Simulation summary

formula & space group & system & functional & result \\
\hline
La4NS3Cl3 & #186 & substitutional C on the N site, 1 in 4 & r2SCAN & computed widest DOS gap near the Fermi level EF 2.322 eV; computed HOMO-LUMO gap 0.000 eV \\
Cr4AgZnTe8 & #216 & - & r²SCAN+rVV10 & net magnetic moment μ 0.8 μ_B/atom \\
LaCr6S8 & #148 & substitutional Cl on the S site (3-fold site), 1 in 16 & r2SCAN & substitutional energy -0.3 eV \\
CrRh4Ga3 & #166 & neutral Rh vacancy (14-fold site), 32-atom cell, from the pure elements & r²SCAN+rVV10 & E_f 1.8 eV \\
α-Ti3C2Si & - & substitutional La on the Ti site (6-fold site), 16.7% La & PBEsol & density of states within about 0.4 eV of the Fermi energy 0.270 states/eV per atom \\
Pd3Bi2S2 & I213 & Sn substituting for Bi, 1 in 8 & HSE06 & density of states within about 0.4 eV of the Fermi energy 0.220 states/eV per atom \\
Ti3AgAl4 & #10 & - & LDA & density of states within about 0.4 eV of the Fermi energy 0.747 states/eV per atom \\
VRh7 & #225 & neutral Rh-on-vanadium antisite, 32-atom cell & r²SCAN+SOC & density of states within about 0.4 eV of the Fermi energy 1.119 states/eV per atom \\
InSb3S2Te4 & P1 & sheet, 2 layers & HISS & average electron effective mass 0.36 m_e \\
CaPd2Ga3 & P6/mmm & - & r²SCAN+SOC & density of states within about 0.4 eV of the Fermi energy 0.407 states/eV per atom \\
Ti2Pt & I4/mmm & (100) surface, 9.4 Å film & HSE06 & density of states within about 0.2 eV of the Fermi energy 0.462 states/eV per atom \\
RuNi3Al4 & Cmmm & Cu substituting for Ru, 1 in 4 & PBEsol & density of states within about 0.4 eV of the Fermi energy 0.445 states/eV per atom \\